ScSiGeNbTe8 (Cm) by DFT-PBEsol → V/N 27.3 Å^3/atom
monoclinic ordered HfS$_{0.5}$Se$_{1.5}$ (Pm, #6), 2D form, 1L by r2SCAN+D3(BJ) → m$_e$* 0.38 mₑ
diamond-cubic Ge(111), H-passivated thin film, t = 16.6 Å by DFT-HSE06 → calculated direct gap E$_g$,dir 0.839 eV
Sn2Si5Ge (P3m1) by GFN1-xTB (tight binding) → polycrystalline transverse sound velocity 2.709 km s⁻¹, elastic Debye temperature θ$_D$ 309.9 K
orthorhombic Ga$_4$In$_2$P$_3$Sb$_3$ (Pmm2, #25), neutral gallium antisite on the antimony site ($\mathrm{Ga_{Sb}}$) (site 2 of 2), supercell size: 24 atoms, reference: pure elements by DFT-PBE (remark: doubtful: it includes the strain energy of another functional's geometry) → defect formation energy 0.63 eV
zinc-blende Si$_{0.5}$Ge$_{0.5}$(110) (F$\bar{4}$3m, #216), H-passivated thin film, t = 15.7 Å by HSE06@PBE → E$_{vac}$ − E$_{CBM}$ 3.30 eV
monoclinic Ge$_2$HfO$_8$Sn (Cm, #8) by DFT-PBE → a 10.73 Å, unit-cell edge length b 3.896 Å, cell length c 7.711 Å, ρ$_{calc}$ 6.295 g/cm³, average nearest-neighbor distance 1.937 Å, lattice parameter β (conventional cell) 111.0 deg
Ta2N (P-31m), neutral Ta vacancy, 27-atom cell by DFT-PBE → average outward relaxation of the first-neighbor shell around the defect 0.039 Å, maximum displacement of a host atom from its unrelaxed position 0.149 Å